First-principles data

SrCaIBr3 [Pc, monoclinic] | r2SCAN+rVV10 (remark: without LO-TO splitting) | maximum zone-center phonon frequency (no LO-TO splitting): 209 cm⁻¹
KLiF2 [I-42d] | r²SCAN (remark: without LO-TO splitting) | maximum zone-center phonon frequency (no LO-TO splitting): 500 cm⁻¹